DFT results

Crystal & Symmetry & System & Functional & Remark & Result & lab value \\
\hline
α-quartz silica & P3221, no. 154 & Pt-for-Si substitution (PtSi), charge 0, spin 1, about C2 symmetry, nucleus: Pt with 4 O at 1.87 to 1.89 Å, part of the defect and with the most spin & PBEsol on HSE06 geometries & transition-metal guests' couplings missed their lab check; much of the isotropic part may be the PAW potential's error; the orbital term is left out, and may be large & ¹⁹⁵Pt isotropic hyperfine constant -541 MHz & - \\
beta-silicon nitride & P63/m, no. 176 & Zn-for-Si substitution (ZnSi), net spin 1 μB at charge +1 and 2 μB at charge 0 & HSE & the spin is unsure; a lower electronic state was found; one vibration describes it poorly; from an extrapolated curve; such barriers missed their lab check, and real ones can be far lower & Marcus barrier height for electron trapping at the defect with charge +1 0.37 eV; hole capture barrier E_b (classical, CCD, initial charge state q = 0) 0.77 eV; Marcus barrier for hole capture in charge state 0 0.85 eV & - \\
the reaction CH3CH(CH3)NC(CH3)N* + O* → CH3C(CH3)NC(CH3)N* + OH* on Cu(111) & - & - & r2SCAN+rVV10//rev-vdW-DF2 & not checked against measurements & reaction energy with each species adsorbed separately -0.06 eV & - \\
calcium- and germanium-codoped wurtzite GaN, with 8.33% and 8.33% of cation sites occupied, respectively & - & stress-free, one quasi-random Ga40Ca4Ge4N48 cell, single domain & r²SCAN & not checked against measurements & second-order elastic constant C11 314 GPa; second-order elastic constant C12 122 GPa; second-order elastic constant C13 99 GPa; second-order elastic constant C33 332 GPa; second-order elastic constant C44 83 GPa & - \\
(0001) face of SiC (4H polytype) bearing one OH per uppermost Si atom & - & surface O atom (bonded to H and Si, and to O of the adsorbate; donating an H bond to O; level with the adsorbate-free surface's top heavy atom) beside adsorbed atomic O, coverage 1.02 per nm² & PBEsol ΔSCF on r2SCAN+rVV10 geometries & an idealized termination; at best metastable, as a reacted form is lower; less sure, as electrons probably drifted into a level that the hole pulls down & O 1s XPS peak position on a binding-energy scale zeroed at the adsorbate-free surface's vacuum level and calibrated with one measured line 539.44 eV & - \\
gaseous FeCpH(CO)2⁺ & - & doublet, cation of: dicarbonyl(cyclopentadienyl)hydridoiron & ωB97X-D3(BJ) & - & ∠Cp–Fe–H 111 degrees & - \\
clean W(110) & - & tetrakis(ethylmethylamido)hafnium adsorbed on a full inhibitor layer of acetic acid (bound by AcOH → C2H3O2* + ½ H2; 7.4 per nm²), less one molecule per cell,, 1.48 nm² cell & r2SCAN+rVV10 & - & closest-contact distance r_min from adsorbate H to inhibitor H 2.13 Å; height of the precursor Hf atom above the topmost heavy atom of the undisturbed layer 4.6 Å; Bader charge of the adsorbate 0.01 e & - \\
gas-phase dissociative ionization e⁻ + PH2(SiMe3) → PH2⁺ + SiMe3 + 2 e⁻ & - & - & r2SCAN-D4//ωB97X-D3(BJ) & not checked against measurements & minimum energy thermochemically required for the reaction at 0 K 13.17 eV & - \\
gaseous NbF4 & - & name: niobium tetrafluoride & ωB97M-V//ωB97X-D3(BJ) & - & weight of Nb-centered 4d orbitals in the relaxed anion's excess-electron orbital 67 %; weight of Nb-centered 5s orbitals in the relaxed anion's excess-electron orbital 28 %; r_rms (added-electron orbital, anion at its optimized geometry) 1.6 Å & - \\
isolated system of one neutral silver atom and one neutral barium atom & - & lowest electronic state found, classical scattering by the repulsive part of the potential, by centre-of-mass energy & scalar-relativistic ωB97M-V & not checked against measurements & σ_MT(E = 100 eV) 5.43 Å²; σ_MT(E = 300 eV) 3.56 Å²; σ_MT(E = 1000 eV) 2.05 Å²; σ_MT(E = 3000 eV) 1.11 Å² & - \\
amorphous In-Ga-Zn oxide (In:Ga:Zn = 1:1:2) & - & H atom (neighbours Zn at 1.74 Å (which has 3 O), In at 1.90 Å (4 O); nearest O at 2.90 and 2.92 Å) at an O vacancy holding two H (charge +2; as one H on metal and a hydroxyl; the missing O was bonded to 2 In and 2 Zn; nearest metals Zn at 1.8 Å, In at 2.1 Å, In at 2.4 Å, Zn at 3.0 Å and Ga at 3.4 Å) & LAK on r2SCAN geometries & such values missed their lab check, which had only other elements; a learned potential made the glass & ²H QCC (C_Q) 0.047 MHz; EFG tensor asymmetry 0.59 & - \\
gaseous Ga(EtCp)Me & - & name: (ethylcyclopentadienyl)(methyl)gallium & r2SCAN-D4//ωB97X-D3(BJ) & not checked against measurements & IP_vert 6.75 eV; adiabatic ionization energy 5.31 eV; electron affinity (vertical) 0.68 eV; EA (adiabatic, to the rearranged anion) 1.52 eV; VDE of the anion after isomerisation 2.19 eV & - \\
fluorinated anatase TiO2(101) at 10.3 F/nm² & - & ligand transfer F* + TiCl4 → Cl* + TiFCl3, which hands Cl to a top Ti atom (originally bonded to 4 O and 2 F), 1.16 nm² cell & r2SCAN+rVV10 & not checked against measurements & pre-reaction adsorption energy, negative for a bound state -0.39 eV; ΔE (separated reactants → separated products) 0.00 eV; energy of the adsorbed products relative to the separated reactants, before desorption -0.43 eV; ΔE_des of the gaseous product 0.42 eV & - \\
rutile TiO2 & - & (001) film strained 50% of the way to the lattice of IrO2, space group P42/mnm, the ideal rutile cell's axes a ≤ b, single domain at 0 K and fixed strain & r2SCAN+rVV10 with PBEsol's Born charges and ε∞ & this method missed its lab check; undoped rutile TiO2 comes out much too soft & secant permittivity along the film normal between ±1 MV/cm 254; induced OOP polarization at a bias field of 1 MV/cm 22.39 μC cm⁻²; out-of-plane energy storage density at 1 MV/cm 10.17 J/cm³ & - \\
cyclo[CCCH2CHCCHCH2CH]* on Ir(111) & - & - & RPBE//rev-vdW-DF2 & the same calculation in rev-vdW-DF2 missed its lab check & energy of formation from CH4(g) and H2(g) 10.19 eV & - \\
a free-standing (110) film of 8 cation layers cut from monoclinic (P21/c) ZrO2 & - & with 1 NH3 taken up on each face per 39 Å² cell & LDA on r2SCAN+rVV10 geometries & not checked against measurements & surface energy (mean of both faces, relative to the crystal and free NH3 at 0 K) 0.84 J/m²; formation energy relative to monoclinic P21/c bulk and gas-phase NH3 at 0 K 252.4 meV per cation; mean NH3 uptake energy per molecule, relative to the adsorbate-free film (negative if downhill) -1.741 eV & - \\
O(2×1)/Mo(110) with threefold-hollow adsorption at θ_O = 0.5 & - & S atom (bonded to H and C, and to Mo of the surface) of intact adsorbed BuSH, coverage 0.89 per nm² & RPBE ΔSCF on r2SCAN+rVV10 geometries & not checked against measurements; at best metastable, as a reacted form is lower & core-level S 2p3/2 binding-energy shift (relative to S bonded to H and C in gaseous BuSH, after adding the adsorbate-free surface's work function) -0.44 eV & - \\
hydrogenated amorphous carbon (a-C:H, 36 at.% H, C96H54 cell) & - & one Kr atom, at one cell's bottleneck, in a ring of 21 C atoms, centred 1.72 Å from the nearest atom of the undisturbed glass, closest contact Kr to H 2.11 Å, at the transition state & r2SCAN+rVV10 & the glass is a bond-switching model & Bader charge on Kr 0.02 e; largest atomic displacement u_max (glass atoms only) 0.57 Å; glass-network distortion energy ΔE_dist 0.90 eV & - \\
H2O2 on Si(100)-(2×1) where every dimer carries one OH on one atom and one H on the other, the OH always on the same side of the row & - & coverage 0.85 per nm², intact & HSE06-D3//r2SCAN+rVV10 & not checked against measurements; at best metastable, as a reacted form is lower in r2SCAN+rVV10 & binding energy to the surface (negative if bound) -0.69 eV & - \\
nickeline (nickel arsenide) & - & - & r²SCAN & the lattice has imaginary phonons at 295 K in one or more functionals & lattice parameter a 3.603 Å; c 5.011 Å & a = 3.609, c = 5.019 Å (niccolite) \\
isolated system of one neutral beryllium atom and one neutral arsenic atom & - & lowest electronic state found, relative to the separate atoms & scalar-relativistic Hartree-Fock & not checked against measurements & E_int at R = 1.4 Å 6.827 eV; E_int at R = 1.5 Å 4.258 eV; E_int at R = 1.6 Å 2.562 eV; E_int at R = 1.8 Å 0.238 eV; E_int at R = 2 Å -0.647 eV & - \\
dissociative electron attachment to gas-phase ScI yielding I⁻ and Sc & - & - & B2GP-PLYP-D3(BJ)//ωB97X-D3(BJ) & not checked against measurements; a ground state's spin is unsure & minimum energy thermochemically required for the reaction at 0 K 0.15 eV & - \\
an O vacancy near the interface of GeO2 on Ge(001) & - & 3.5 Å into the amorphous GeO2 from interface 2, at a site bonded to 2 Ge & HSE & one site in one model; one charge is only metastable; this method missed its lab check & (0/-1) charge transition level above the Ge VBM 0.95 eV; E_C − E_t (0/-1, Ge) -0.28 eV; defect level (0/-1) above E_V of a-GeO2 4.22 eV; E_c − E(0/-1), amorphous GeO2 0.97 eV; (-1/-2) charge transition level above the Ge VBM 1.29 eV; E_C − E_t (-1/-2, Ge) -0.63 eV & - \\
a-Al2O3 slab with 7.2 surface OH per nm² & - & reaction O-H* + MoO2Cl2 → O-MoO2Cl* + HCl at a full inhibitor layer of butyltrihydroxysilane (bound by Si(nBu)(OH)3 + OH* → SiC4H11O3* + H2O; 3.6 per nm²), less one molecule per cell,, 1.11 nm² cell & r2SCAN+rVV10 & an unconfirmed saddle; one patch of a glass that a learned potential made; the slab has a lower form & reacting H···Cl separation at the transition state 1.87 Å; reacting Mo···O separation at the transition state 3.14 Å; reacting O···H separation at the transition state 1.01 Å; reacting Mo···Cl separation at the transition state 3.54 Å & - \\
CH3CH2CH3* → CH3CHCH3* + H* on Co/Si-terminated CoSi(100) & - & - & harmonic transition-state theory on optB88-vdW//rev-vdW-DF2 & the same calculation in rev-vdW-DF2 missed its lab check on barriers & log10(k_f/s⁻¹) at 200 °C 4.5; log10(k_f/s⁻¹) at 300 °C 5.7; log10(k_f/s⁻¹) at 400 °C 6.6; 300 °C reverse rate constant per site at unit coverages, log10(k/s⁻¹) 9.0; common logarithm of the reaction probability per molecule striking the surface from the gas at 300 °C -4.9 & - \\
the gas-phase reaction VO(OiPr)3 → VO(OH)(OiPr)2 + propene & - & - & ωB97M(2)//PBE0-D3(BJ) & not checked against measurements & reaction enthalpy at 298 K 80.3 kJ mol⁻¹ & - \\
glassy Ga2O3 & - & O atom (bonded to 3 Ga; 2.65 Å from the defect) at an O vacancy holding one H (charge -1; as H on metal; the missing O was bonded to 3 Ga; nearest metals Ga at 1.5 Å, Ga at 1.7 Å, Ga at 2.2 Å, Ga at 2.9 Å and Ga at 3.4 Å) & r²SCAN & such values missed their lab check; a learned potential made the glass; metals trap two of the electrons, and in HSE06 such forms are almost never as stable as charge +1; includes a lasting rearrangement of the glass & ¹⁷O C_Q 4.98 MHz; EFG tensor asymmetry 0.52 & - \\
SiH3* on tetragonal MoSi2(110) (Mo/Si termination) & - & - & r2SCAN+rVV10//rev-vdW-DF2 & the same calculation in rev-vdW-DF2 missed its lab check & energy of formation from SiH4(g) and H2(g) -1.04 eV & - \\
an isolated pair of neutral Sr and Lu atoms & - & lowest electronic state found, spin-unrestricted & scalar-relativistic r2SCAN & - & net number of unpaired spins at a separation of 2.4 Å 3; net number of unpaired spins at a separation of 2.6 Å 3; net number of unpaired spins at a separation of 2.8 Å 3; net number of unpaired spins at a separation of 3 Å 3 & - \\
clean Si(001)-(2×1) with one subsurface Sb atom just below the reaction site & - & reaction SiH3CH3(g) → SiH2CH3* + H* (dissociative adsorption) at the two atoms of one dimer (bare Si and bare Si), 2.36 nm² cell & rev-vdW-DF2//r2SCAN+rVV10 & r2SCAN+rVV10 missed its lab check on barriers & ΔE‡ (from the adsorbed state) 0.41 eV; transition state energy with respect to the isolated reactants -0.06 eV; barrier for the reverse reaction 1.84 eV & - \\
shorted MIM capacitor with a wurtzite AlN(0001) dielectric and Pt(111) electrodes & - & 12 cation planes thick, fcc Pt strained to fit the film, abrupt single-domain model, planes counted from the interface that the polarization points away from & r2SCAN+rVV10 & not checked against measurements; an electrode reconstructed & out-of-plane polar displacement of cations relative to anions in cation layer 1 0.51 Å; out-of-plane polar displacement of cations relative to anions in cation layer 2 0.59 Å; out-of-plane polar displacement of cations relative to anions in cation layer 3 0.59 Å; out-of-plane polar displacement of cations relative to anions in cation layer 4 0.59 Å; out-of-plane polar displacement of cations relative to anions in cation layer 5 0.59 Å; out-of-plane polar displacement of cations relative to anions in cation layer 6 0.59 Å & - \\
a (001) superlattice of rutile TiO2 and GeO2 & - & 3 and 1 cation planes in turn, stress-free, space group Amm2, the ideal rutile cell's axes a ≤ b & GGA-PBEsol & not checked against measurements & lattice parameter a 4.553 Å; lattice parameter b 4.553 Å; c 2.936 Å; V per formula unit 30.43 Å^3; maximum angular distortion of the unit cell from 90° 0.4 degrees & - \\